Simulation summary

We ran harmonic transition-state theory on optB88-vdW//rev-vdW-DF2 on the dissociation of adsorbed HfNCl2 into adsorbed HfNCl and Cl on the Hf/N-terminated HfN(100) surface (remark: the same calculation in rev-vdW-DF2 missed its lab check on barriers; the program warned about an electronic state) and found that its log10 k_fwd (s⁻¹) at 200 °C is 3.0, its log10 k_fwd (s⁻¹) at 300 °C is 4.8, its log10 k_fwd (s⁻¹) at 400 °C is 6.0 and its log10 of the backward rate constant in site⁻¹ s⁻¹ at 300 °C and unit coverages is 7.3.
When calcium- and germanium-codoped wurtzite AlN, with 25% and 25% of cation sites occupied, respectively (σ = 0, single SQS configuration, Al24Ca12Ge12N48) is calculated with r2SCAN+rVV10, the longitudinal acoustic velocity along c (open circuit) is 8.40 km/s.